Calculated properties

PBE gives a sheet of 1T-HfS2 [P-3m1] (1 layer) an electron effective mass of 0.43 m0.
LDA predicts that Li8SiGeO8 [Amm2] has an electron effective mass of 0.69 m0.